Simulation summary

compound & space group & system & theory & remark & atomic volume [A^3/atom] \\
\hline
In2Ga4AlP7 & R3m & at 4.5 GPa & PET-OMAD-S (machine-learned potential) & - & 20.5 \\
Mg4RhPd2Ag & R-3m & - & r²SCAN & - & 15.9 \\
ZrSnPt3Se10 & P3m1 & -0.8% biaxial strain in the (0001) plane & GFN1-xTB (tight binding) & doubtful: it relaxed to a cell whose proportions differ from the given one's by over 8% & 19.9 \\
HfTi2Se6 & C2/m & -0.8% biaxial strain in the (001) plane & MACE-MPA-0 (machine-learned potential) & - & 24.1 \\